We ran HISS on an O vacancy with added NH near the interface of amorphous HfO2 on amorphous InGaZn4O7 (0.2 Å into the amorphous HfO2 from interface 1) (remark: one site in one model; the defect moves or rebonds away from this site; a lower structure may be missing; the passivant doesn't stay bonded at the defect; a nearby site is lower; a lower state of another sort isn't counted; includes a wider rearrangement of the stack; an unsure charge correction; not checked against measurements) and found that its E_bind(NH) (relative to the isolated radical, Fermi energy at the VBM of amorphous InGaZn4O7, positive if exothermic) is 8.35 eV and its Eb(NH) (free-radical reference, EF at mid-gap of a-InGaZn4O7, positive if bound) is 2.21 eV.